Computed values

Task: estimate the r²SCAN result for ScAgZn2 (space group F-43m).
Answer: energy of formation -0.3 eV/atom

Task: estimate the r²SCAN result for Mg₂Hg₂SSe₃ (space group P3m1, No. 156).
Answer: energy of formation -0.9 eV/atom

Task: estimate the PBEsol result for Rb₃LuCl₆ (space group R3̄, No. 148).
Answer: energy of formation -2.2 eV/atom

Task: estimate the PET-OMat-S (machine-learned potential) result for Sc₃Pt₂ (space group P3̄m1, No. 164).
Answer: energy of formation -1.1 eV/atom

Task: estimate the r²SCAN result for KRb3Pd2H4 (space group Amm2).
Answer: energy of formation -0.3 eV/atom

Task: estimate the PET-OMat-S (machine-learned potential) result for LiLuS2 (space group I41/amd).
Answer: energy of formation -1.9 eV/atom

Task: estimate the PBEsol result for KGaSe₃ (space group Cmc2₁, No. 36).
Answer: energy of formation -0.6 eV/atom

Task: estimate the PBEsol+SOC result for PbAl₂S₄ (space group I422, No. 97).
Answer: energy of formation -0.9 eV/atom

Q: What does rSCAN give for PbMg₂S₂Se (space group Cmc2₁, No. 36) (remark: doubtful: it includes the strain energy of another functional's geometry)?
A: The energy of formation is -1.2 eV/atom.

Task: estimate the PET-OMat-S (machine-learned potential) result for Mg₂Ni₃In (space group R3̄m, No. 166).
Answer: energy of formation -0.2 eV/atom

Q: What does HSE06 give for Pb₃Zn₂Se₂Te₃ (space group R3m, No. 160)?
A: The energy of formation is -0.4 eV/atom.

Q: What does MS-PBEl give for AgBSiO₄ (space group I4̄, No. 82)?
A: The energy of formation is -2.0 eV/atom.

Q: What does r²SCAN give for AgBaF₃ (space group Pm3̄m, No. 221)?
A: The energy of formation is -2.6 eV/atom.

Task: estimate the PBEsol result for WNi2Ag (space group P4/mmm).
Answer: energy of formation 0.1 eV/atom

Task: estimate the rVV10 result for H₂InCl₅ (space group P1, No. 1).
Answer: energy of formation -0.9 eV/atom

Q: What does MS-PBEl give for HfVInC (space group P3̄m1, No. 164) (remark: doubtful: it includes the strain energy of another functional's geometry)?
A: The energy of formation is -0.5 eV/atom.

Task: estimate the PBEsol result for In3AlAs2Sb2 (space group Fmm2).
Answer: energy of formation -0.1 eV/atom

Q: What does LDA give for In₈PAs₆Sb (space group R3m, No. 160) (remark: doubtful: it includes the strain energy of another functional's geometry)?
A: The energy of formation is -0.2 eV/atom.

Task: estimate the LDA result for InGaBSb₃ (space group Imm2, No. 44).
Answer: energy of formation 0.2 eV/atom

Q: What does rev-vdW-DF2 give for TiTa2AlC2 (space group P63/mmc) (remark: doubtful: it includes the strain energy of another functional's geometry)?
A: The energy of formation is -0.8 eV/atom.

Q: What does PBEsol give for In₃Al₂P₂As₃ (space group R3m, No. 160)?
A: The energy of formation is -0.3 eV/atom.

Task: estimate the PBEsol result for Ga5P2AsSb2 (space group R3m).
Answer: energy of formation -0.2 eV/atom

Task: estimate the r²SCAN result for Ta₈CoSi₃ (space group P422, No. 89).
Answer: energy of formation -0.5 eV/atom

Q: What does MACE-MPA-0 (machine-learned potential) give for Ca₆HfSe₂S₆ (space group Fm3̄m, No. 225)?
A: The energy of formation is -2.0 eV/atom.